Computed values

PBE0-D3(BJ) run on gas-phase reaction Ir(acac)(cod) → Ir(cod) + acac, acac: acetylacetonato, cod: 1,5-cyclooctadiene finished: r(Ir-O), leaving ligand, reactant geometry = 2.039 Å, total WMBO to the leaving ligand = 0.74, Bader fragment charge of the leaving ligand before dissociation = -0.61 e, electronic dissociation energy to unrelaxed fragments = 577 kJ mol⁻¹